Calculated properties

With rev-vdW-DF2//r2SCAN+rVV10, we obtain for the reaction Ga* + 3 F* + Htfac(g) → Ga vacancy + GaF2(tfac)(g) + HF(g) (tfac = trifluoroacetylacetonate) at a top Ga atom (originally bonded to 5 F) on fivefold site of GaF3(01-12) (2.01 nm² surface cell) (remark: r2SCAN+rVV10 missed its lab check on which materials etch) an overall reaction energy per atom removed of 2.98 eV.
With r2SCAN+rVV10, we obtain for the reaction Ti* + 4 F* + 2 HCOOH(g) → Ti vacancy + TiF2(HCOO)2(g) + 2 HF(g) at a top Ti atom (originally bonded to 4 O and 2 F) on anatase TiO2(101) covered with 10.3 F per nm² (1.16 nm² surface cell) (remark: this method missed its lab check on which materials etch) an overall reaction energy per atom removed of 4.27 eV.